{"formula": "gas-phase protolysis Ir(acac)(CO)2 + H2O2 → Ir(OOH)(CO)2 + Hacac", "case": "Hacac: acetylacetone (enol), acac: acetylacetonate", "xc": "transition-state theory with Eckart tunneling on ωB97M-V//ωB97X-D3(BJ)", "remark": "this method missed its lab check on rates; part of the path wasn't followed, so the barrier may be higher", "log₁₀ of the rate coefficient in cm³ molecule⁻¹ s⁻¹ at 100 °C in the high-pressure limit": -22.5, "log₁₀ of the rate coefficient in cm³ molecule⁻¹ s⁻¹ at 200 °C in the high-pressure limit": -19.5, "log₁₀ of the rate coefficient in cm³ molecule⁻¹ s⁻¹ at 300 °C in the high-pressure limit": -18.3, "log₁₀ of the rate coefficient in cm³ molecule⁻¹ s⁻¹ at 400 °C in the high-pressure limit": -17.6}